a LuPtAl(100) slab [Pnma] (10.0 Å thick) was studied in HSEsol+SOC (remark: doubtful), where its electronic DOS in a window of about ±0.2 eV centered on the Fermi energy equals 0.424 states/eV per atom.
The (11-20) surface of MgYPd4Sn2 [R-3m] (9.2 Å film) was studied in PBEsol (remark: doubtful), where its electronic DOS in a window of about ±0.2 eV centered on the Fermi energy equals 0.501 states/eV per atom.
A (110) film of NbMnCoGa (about 10 Å thick, with Fe for the outermost Co) was studied in r2SCAN, where its electronic DOS in a window of about ±0.2 eV centered on the Fermi energy equals 0.638 states/eV per atom, its spin polarization P close to the Fermi level equals -10.42 % and its largest on-site spin moment equals 3.565 μ_B.
CoNi<sub>2</sub>B [Cmcm] was studied in r²SCAN+SOC, where its electronic DOS in a window of about ±0.2 eV centered on the Fermi energy equals 0.711 states/eV per atom, its largest on-site spin moment equals 1.605 μ_B and its maximum magnitude of the site-projected orbital moment equals 0.069 μ_B.
A two-dimensional (2D) nanosheet of RuS [P4/nmm] (2-layer slab) was studied in optB88-vdW, where its electronic DOS in a window of about ±0.2 eV centered on the Fermi energy equals 0.295 states/eV per atom.
Within r2SCAN, a perovskite SrIrO<sub>3</sub>(100) slab (5.6 Å thick) is found to have an electronic DOS in a window of about ±0.2 eV centered on the Fermi energy of 0.595 states/eV per atom.
Within r2SCAN, a LaCuAuGe<sub>2</sub>(100) slab [I-4m2] (8.5 Å thick) is found to have an electronic DOS in a window of about ±0.2 eV centered on the Fermi energy of 0.417 states/eV per atom.
a SrAuCuSi<sub>2</sub>(100) slab [I-4m2] (6.4 Å thick) was studied in r²SCAN+SOC (remark: doubtful), where its electronic DOS in a window of about ±0.2 eV centered on the Fermi energy equals 0.361 states/eV per atom.
Within HSE06, a (0001) surface slab of TiZn<sub>3</sub> (about 8 Å thick, with platinum in place of the outermost zinc) is found to have an electronic DOS in a window of about ±0.2 eV centered on the Fermi energy of 0.454 states/eV per atom.
Within PBEsol, the (010) surface of Sr2PdAg [P21/m] (6.9 Å film) is found to have an electronic DOS in a window of about ±0.2 eV centered on the Fermi energy of 0.654 states/eV per atom.
Within rev-vdW-DF2, a HfNi<sub>8</sub>(110) slab [I4/mmm] (10.7 Å thick) is found to have an electronic DOS in a window of about ±0.2 eV centered on the Fermi energy of 1.503 states/eV per atom, a spin polarization P close to the Fermi level of -46.86 % and a largest on-site spin moment of 0.364 μ_B.
The (100) surface of Au5Cu4Ga2 [C2/m] (8.6 Å film) was studied in r2SCAN, where its electronic DOS in a window of about ±0.2 eV centered on the Fermi energy equals 0.290 states/eV per atom.